DFT results

Calculations on NiV2F12 [P-1] with r²SCAN+U+rVV10 yield an elastic constant (C45) of 3.6 GPa, an elastic constant (C46) of -1.2 GPa and an elastic constant (C56) of -4.7 GPa.